Computed values

TaNbMo₂ (#123) by r²SCAN -> quadrupole coupling size (Nb) 3.28 MHz, highest NQR line (Nb) 0.546 MHz, field gradient Vzz (Mo) 0.07 ×10²¹ V/m², field gradient's asymmetry (Mo) 0.00, quadrupole coupling size (Mo) 0.037 MHz, highest NQR line (Mo) 0.011 MHz